Calculated properties

Ta2NbWC4 in P4mm, (110) face, thickness t = 4.4 Å / PBEsol+DMFT / largest local d moment surviving at long times in the paramagnet 0.027 μ_B / highest instantaneous on-site magnetic moment of the d electrons 1.667 μ_B / effective mass enhancement 1.020
In4AlN3P2 in R3m, (11-20) face, thickness t = 7.3 Å / PBEsol / CBM depth below vacuum 4.48 eV